Formula; Symmetry; System; Theory; κ_L along the highest-κ direction at 300 K (r2SCAN, BTE) [W/mK]; κ_L (avg., isotopically pure, 300 K, r2SCAN-BTE) [W/mK]; Four-phonon scattering fraction for heat-carrying modes at 300 K from the Boltzmann transport equation with r2SCAN [%]; Mean free path above which phonons carry half of the heat at 300 K (Boltzmann transport, r²SCAN) [nm]; κ_ph,a (300 K, r2SCAN BTE) [W/mK]; Lattice contribution to the thermal conductivity along b at 300 K (Boltzmann transport, r2SCAN meta-GGA) [W/mK]
Ga3Al5O12; P1; temperature: 300; DFT (r2SCAN); 24.80; 20.88; 2.5; 105.5; 17.48; 24.79